Calculated properties

formula & system & theory & remark & intrinsic-atomic-orbital (IAO) charge of Hf (ground state) [e] \\
\hline
1L MoS2 covered by amorphous HfO2 & Hf atom (bonded to 5 O at 1.94 to 2.55 Å and 1 S at 2.92 Å; 2.0 Å from the defect's centre; 1.4 Å into the amorphous HfO2 from the interface) at an O dangling bond (backed by two Hf) (charge -1; 1.2 Å into the amorphous HfO2 from the interface) in a stack & HSE06 on HSE06+D3(BJ) geometries & one small model of the interface & 1.44 \\
amorphous HfO2 on an amorphous InGa3Zn2O8 substrate & Hf atom (bonded to 6 O at 2.04 to 2.22 Å; 5.2 Å from the defect's centre; at the interface) at an O vacancy with added N (charge +4; spin moment 1 μB; at the interface) in a stack & HSE06 hybrid DFT & one small model of the interface; includes a wider rearrangement of the stack; atoms move off their sites & 1.60 \\